First-principles data

- ligand-exchange pathway from MoO2Cl2 + In(CH3)3 to MoO2(CH3)Cl + In(CH3)2Cl in the gas phase: r2SCAN-D4//ωB97X-D3(BJ) (remark: not checked against measurements) ΔHr(T = 298 K) -40.9 kJ/mol
- the gas-phase ligand exchange BBr2CH3 + Al(CH3)3 → BBr(CH3)2 + Al(CH3)2Br: r2SCAN-D4//ωB97X-D3(BJ) (remark: not checked against measurements) ΔHr(T = 298 K) -108.4 kJ/mol
- ligand-exchange pathway from W(CH3)6 + BH3 to WH(CH3)5 + BH2CH3 in the gas phase: ωB97M-V//ωB97X-D3(BJ) (remark: not checked against measurements) ΔHr(T = 298 K) -58.8 kJ/mol, ΔG of reaction at 100 °C and 1 bar -73.4 kJ/mol, ΔG of reaction at 200 °C and 1 bar -77.1 kJ/mol, ΔG of reaction at 300 °C and 1 bar -80.6 kJ/mol, ΔG of reaction at 400 °C and 1 bar -84.2 kJ/mol
- the gas-phase oxidative addition Co(CH2CHCH2)(CO)2 + SiH2Cl2 → Co(CH2CHCH2)(SiH2Cl)Cl(CO)2: PW6B95-D3(BJ)//ωB97X-D3(BJ) (remark: the same calculation in ωB97M-V missed its lab check on transition metals' reaction enthalpies; a species has a lower, rearranged form; the path may end in a higher isomer of the product) ΔHr(T = 298 K) 14.2 kJ/mol
- gas-phase abstraction Hf(N(CH3)2)3Cp + OH → Hf(CH3NCH2)(N(CH3)2)2Cp + H2O: PBE0-D3(BJ)//ωB97X-D3(BJ) (remark: the same calculation in ωB97M-V missed its lab check on transition metals' reaction enthalpies) ΔHr(T = 298 K) -122.2 kJ/mol
- gas-phase reaction MoH2Cp2 + C6H5OH → MoH2(OC6H5)Cp + CpH, second reactant: a molecular model of a phenolic hydroxyl; surface modeled: an oxidised carbon mask, or a resist: ωB97M-V//ωB97X-D3(BJ) (remark: not checked against measurements) ΔHr(T = 298 K) 146.8 kJ/mol, ΔG of reaction at 100 °C and 1 bar 135.5 kJ/mol, ΔG of reaction at 200 °C and 1 bar 133.4 kJ/mol, ΔG of reaction at 300 °C and 1 bar 131.5 kJ/mol, ΔG of reaction at 400 °C and 1 bar 129.7 kJ/mol
- the gas-phase oxidative addition NiCl2 + N2H4 → Ni(NH2)2Cl2: ωB97M-V//ωB97X-D3(BJ) (ωB97X-V for some structures) (remark: this method missed its lab check on transition metals' reaction enthalpies; spin-contaminated; a species has a lower, rearranged form; the path may end in a higher isomer of the product) ΔHr(T = 298 K) 52.2 kJ/mol, ΔG of reaction at 100 °C and 1 bar 113.1 kJ/mol, ΔG of reaction at 200 °C and 1 bar 128.5 kJ/mol, ΔG of reaction at 300 °C and 1 bar 143.3 kJ/mol, ΔG of reaction at 400 °C and 1 bar 157.6 kJ/mol
- the gas-phase protolysis GeCl(OCH3)3 + CH3OH → Ge(OCH3)4 + HCl: PBE0-D3(BJ)//ωB97X-D3(BJ) ΔHr(T = 298 K) 37.4 kJ/mol
- gas-phase reaction MoOF4 + Si(OSiH3)3 → MoF4 + Si(O)(OSiH3)3, second reactant: a molecular model of an E′ centre, which is a threefold Si with an unpaired electron; surface modeled: silica: r2SCAN-D4//ωB97X-D3(BJ) (remark: not checked against measurements; the pair has a much lower bound form, so the molecule may stay on the site instead) ΔHr(T = 298 K) 130.5 kJ/mol
- Al(CH3)(NH2)Cl + NH3 → Al(NH2)2Cl + CH4 (gas-phase protonolysis): CCSD(T)//ωB97X-D3(BJ) ΔHr(T = 298 K) -86.0 kJ/mol
- SiF(OCH3)3 + HF → SiF2(OCH3)2 + CH3OH (gas-phase protonolysis): PW6B95-D3(BJ)//ωB97X-D3(BJ) ΔHr(T = 298 K) -35.4 kJ/mol
- Sn(CH3)4 + HBr → Sn(CH3)3Br + CH4 (gas-phase protonolysis): r2SCAN-D4//ωB97X-D3(BJ) ΔHr(T = 298 K) -147.8 kJ/mol
- the gas-phase oxidative addition CoH(PF3)3 + NH3 → CoH2(NH2)(PF3)3: ωB97M-V//ωB97X-D3(BJ) (remark: this method missed its lab check on transition metals' reaction enthalpies; a species has a lower, rearranged form; the path may end in a higher isomer of the product; a species is a high-lying quintet, not what would really form) ΔHr(T = 298 K) 298.2 kJ/mol, ΔG of reaction at 100 °C and 1 bar 340.3 kJ/mol, ΔG of reaction at 200 °C and 1 bar 352.1 kJ/mol, ΔG of reaction at 300 °C and 1 bar 363.6 kJ/mol, ΔG of reaction at 400 °C and 1 bar 374.9 kJ/mol
- gas-phase abstraction Mo((CH3)3CN)2(N(CH3)2)2 + CH3 → Mo(CH3C(CH2)(CH3)N)((CH3)3CN)(N(CH3)2)2 + CH4: ωB97M-V//ωB97X-D3(BJ) (remark: this method missed its lab check on transition metals' reaction enthalpies; a species has a lower, rearranged form) ΔHr(T = 298 K) -8.6 kJ/mol, ΔG of reaction at 100 °C and 1 bar -10.4 kJ/mol, ΔG of reaction at 200 °C and 1 bar -10.9 kJ/mol, ΔG of reaction at 300 °C and 1 bar -11.3 kJ/mol, ΔG of reaction at 400 °C and 1 bar -11.7 kJ/mol
- gas-phase insertion pathway from SiH2I2 + SiF2 to SiHF2SiHI2: ωB97M-V//ωB97X-D3(BJ) ΔHr(T = 298 K) -108.3 kJ/mol, ΔG of reaction at 100 °C and 1 bar -46.9 kJ/mol, ΔG of reaction at 200 °C and 1 bar -29.5 kJ/mol, ΔG of reaction at 300 °C and 1 bar -12.2 kJ/mol, ΔG of reaction at 400 °C and 1 bar 5.1 kJ/mol
- gas-phase formation of SiHI2SiCl3 and H2 from SiH2I2 and SiHCl3 by silylation: ωB97M-V//ωB97X-D3(BJ) (remark: not checked against measurements) ΔHr(T = 298 K) 9.5 kJ/mol, ΔG of reaction at 100 °C and 1 bar 27.5 kJ/mol, ΔG of reaction at 200 °C and 1 bar 33.1 kJ/mol, ΔG of reaction at 300 °C and 1 bar 38.6 kJ/mol, ΔG of reaction at 400 °C and 1 bar 44.1 kJ/mol
- the gas-phase protolysis TaH3Cp2 + PH3 → TaH2(PH2)Cp2 + H2: r2SCAN-D4//ωB97X-D3(BJ) (remark: the same calculation in ωB97M-V missed its lab check on transition metals' reaction enthalpies) ΔHr(T = 298 K) -20.3 kJ/mol
- the gas-phase protolysis WBr4Cl + HCl → WBr3Cl2 + HBr: PW6B95-D3(BJ)//ωB97X-D3(BJ) (remark: the same calculation in ωB97M-V missed its lab check on transition metals' reaction enthalpies; strong spin-orbit coupling is left out) ΔHr(T = 298 K) 4.4 kJ/mol
- the gas-phase ligand exchange Ru(CH3)Cp(CO)2 + AlCl3 → Ru(CH3)Cl(CO)2 + AlCpCl2: r2SCAN-D4//ωB97X-D3(BJ) (remark: not checked against measurements) ΔHr(T = 298 K) 151.3 kJ/mol
- formation of MoCl6 from MoCl4 and Cl2 by gas-phase oxidative addition: ωB97M-V//ωB97X-D3(BJ) (remark: this method missed its lab check on transition metals' reaction enthalpies) ΔHr(T = 298 K) -0.4 kJ/mol, ΔG of reaction at 100 °C and 1 bar 66.9 kJ/mol, ΔG of reaction at 200 °C and 1 bar 84.9 kJ/mol, ΔG of reaction at 300 °C and 1 bar 102.7 kJ/mol, ΔG of reaction at 400 °C and 1 bar 120.3 kJ/mol
- the gas-phase ligand exchange MoF5 + SiH2I2 → MoF4I + SiH2FI: CCSD(T)//ωB97X-D3(BJ) (remark: not checked against measurements) ΔHr(T = 298 K) -73.9 kJ/mol
- the gas-phase insertion GeH4 + SiF2 → GeH3SiHF2: PW6B95-D3(BJ)//ωB97X-D3(BJ) ΔHr(T = 298 K) -132.7 kJ/mol
- gas-phase abstraction Ru(acac)2(CO)2 + CH3 → Ru(CH3C(O)CHC(CH2)O)(acac)(CO)2 + CH4, acac: acetylacetonate: r2SCAN-D4//ωB97X-D3(BJ) (remark: the same calculation in ωB97M-V missed its lab check on transition metals' reaction enthalpies) ΔHr(T = 298 K) -47.8 kJ/mol
- ReF6 + HCl → ReClF5 + HF (gas-phase protonolysis): CCSD(T)//ωB97X-D3(BJ) (remark: the same calculation in ωB97M-V missed its lab check on transition metals' reaction enthalpies; strong spin-orbit coupling is left out) ΔHr(T = 298 K) 2.0 kJ/mol